First-principles data

CdMoTe2 (R-3m)
functional: r²SCAN+rVV10
magnetic moment: 0.00 μB/atom

PrZn3WN5 (P21/c)
functional: r2SCAN
remark: 4f moments left out
magnetic moment: 0.00 μB/atom

Al3SbO6 (P-3)
functional: r²SCAN+rVV10
magnetic moment: 0.00 μB/atom

Ga4ZrO8 (R-3m)
functional: r2SCAN
magnetic moment: 0.00 μB/atom

La2Tc3O9 (I23)
functional: HSE06
magnetic moment: 0.00 μB/atom

Zn3V2N5 (Cmc2_1)
functional: r2SCAN
magnetic moment: 0.00 μB/atom

CeYH4 (P4/mmm)
functional: r2SCAN
remark: the magnetic order is undecided
magnetic moment: 0.20 μB/atom

MgBeTe2 (Pna2_1)
functional: r²SCAN+rVV10
magnetic moment: 0.00 μB/atom

Ag2Mg2SiO5 (C2)
functional: r2SCAN
magnetic moment: 0.00 μB/atom

Li8Mn3Ge4O15 (P1)
functional: r²SCAN+U
remark: the magnetic order is undecided
magnetic moment: 0.17 μB/atom

Fe3Co2Si2 (P-4m2)
functional: r2SCAN
magnetic moment: 1.28 μB/atom

SmSF (Cmme)
functional: r²SCAN+rVV10
remark: 4f moments left out
magnetic moment: 0.00 μB/atom

CoPd2Te2 (Ibam)
functional: r2SCAN
remark: the magnetic order is undecided
magnetic moment: 0.00 μB/atom

W9Si (P4/mbm)
functional: r2SCAN
magnetic moment: 0.00 μB/atom

Au2CSe (Amm2)
functional: r²SCAN+rVV10
magnetic moment: 0.00 μB/atom

Bi2Ni2S5 (C2/m)
functional: r²SCAN+rVV10
magnetic moment: 0.00 μB/atom

ScTi3Se6S2 (P-3m1)
functional: r²SCAN+rVV10
magnetic moment: 0.00 μB/atom

N2Se2SCl (Pbca)
functional: HSE06+D3
magnetic moment: 0.00 μB/atom

Bi2Pa2NpHfO12 (Cm)
functional: HSE06
remark: the magnetic order is undecided
magnetic moment: 0.17 μB/atom

ZnIr2W2O10 (P42/mnm)
functional: B3LYP
magnetic moment: 0.00 μB/atom

CrMoN2 (P-3m1)
functional: r2SCAN
magnetic moment: 0.00 μB/atom

SrCaMoTe4 (P-1)
functional: r2SCAN
remark: the magnetic order is undecided
magnetic moment: 0.05 μB/atom

SnSi3 (P63/mmc)
functional: r2SCAN
magnetic moment: 0.00 μB/atom

TiTa3N6 (P21/c)
functional: r2SCAN
magnetic moment: 0.00 μB/atom